At the SevenNet-0 (machine-learned potential) level, B2 MnAu in Pm-3m shows a highest Γ-point phonon frequency of the simulation cell of 150.9 1/cm.
At the MACE-MPA-0 (machine-learned potential) level, Al2BiLaO6 in P4/nbm, No. 125 shows a highest Γ-point phonon frequency of the simulation cell of 711.2 1/cm and a relative energy E_rel (reference: I-42m ordering) of 1.105 meV atom⁻¹.
According to MACE-MPA-0 (machine-learned potential), Sc2OSeTe in Cm has a highest Γ-point phonon frequency of the simulation cell of 424.8 1/cm.
According to SevenNet-l3i5+D3(BJ) (machine-learned potential), SnHfSr2O6 in P4/mcc, No. 124 has a highest Γ-point phonon frequency of the simulation cell of 795.7 1/cm and a relative energy E_rel (reference: I4/m ordering) of 4.346 meV atom⁻¹.
According to SevenNet-0 (machine-learned potential), a 2D slab of cadmium monoxide (lattice fixed to that of SnO) has a highest Γ-point phonon frequency of the simulation cell of 432.8 1/cm.
According to SevenNet-0+D3(BJ) (machine-learned potential), Al2LuLaO6 in Pmma, No. 51 (Pmma-ordered, unlike-pair fraction 67%) has a highest Γ-point phonon frequency of the simulation cell of 752.5 1/cm and a relative energy E_rel (reference: Imm2 ordering) of 10.71 meV atom⁻¹.
At the SevenNet-0 (machine-learned potential) level, RuZrSr2O6 in P4/mcc, No. 124 shows a highest Γ-point phonon frequency of the simulation cell of 773.2 1/cm and a relative energy E_rel (reference: I4/m ordering) of 21.45 meV atom⁻¹.
According to PBEsol, stishovite (SiO2) in P42/mnm has a highest Γ-point phonon frequency of the simulation cell of 925.9 1/cm.